First-principles data

Formula & Space group & Method & Result \\
\hline
trigonal Zr8O2N7 & No. 156 & DFT (r2SCAN) & density ρ 6.86 g/cc; cohesion energy 7.18 eV per atom; D(EF) 0.298 per eV per atom \\
cubic PtSr2 & No. 225 & r2SCAN+rVV10 & density ρ 6.30 g/cc; energy above the convex hull of competing phases 1 meV/atom; cohesion energy 4.01 eV per atom; D(EF) 0.09 per eV per atom \\
monoclinic ordered Hg0.5Cd0.5Te0.2S0.8 & No. 4 & r2SCAN+rVV10 & density ρ 6.41 g/cc; energy above the convex hull of competing phases 32 meV/atom; cohesion energy 2.47 eV per atom \\
tetragonal Sc15N17 & No. 107 & r2SCAN+rVV10 & density ρ 4.15 g/cc; energy above the convex hull of competing phases 178 meV/atom; cohesion energy 6.46 eV per atom \\
orthorhombic ZnK2H2Te & No. 59 & r2SCAN+rVV10 & density ρ 3.03 g/cc; energy above the convex hull of competing phases 7 meV/atom; cohesion energy 2.40 eV per atom \\
orthorhombic BaTaO2N (BTON) & No. 36 & r2SCAN+rVV10 & density ρ 8.43 g/cc; cohesion energy 6.87 eV per atom \\
tetragonal Cr4Ba2KP4 & No. 107 & r2SCAN+rVV10 & density ρ 4.00 g/cc; cohesion energy 3.86 eV per atom; D(EF) 0.558 per eV per atom \\
orthorhombic AuPt3S4 & No. 65 & DFT (r2SCAN) & density ρ 9.68 g/cc; energy above the convex hull of competing phases 49 meV/atom; cohesion energy 4.43 eV per atom; D(EF) 0.28 per eV per atom \\